First-principles data

formula & symmetry & system & functional & remark & result \\
\hline
Si4GeSn3 & Pmm2 & +1.6% biaxial strain in the (010) plane, other dimensions held & MACE-MPA-0 (machine-learned potential) & without LO-TO splitting & ω_max(Γ) 360 cm^-1 \\
rhombohedral TiSi3C4 & R3m, No. 160 & - & HSE & - & computed smallest valence-to-conduction band gap at the same k-point 2.356 eV \\
monoclinic AlInTe2 & Cm, No. 8 & - & r2SCAN+rVV10 & - & direction-averaged hole mass m_h (harmonic mean) 0.395 m_0 \\
Ba3PtAu2As3 & R32 & - & optB88-vdW & - & cell volume per atom 27.8 Å^3/atom \\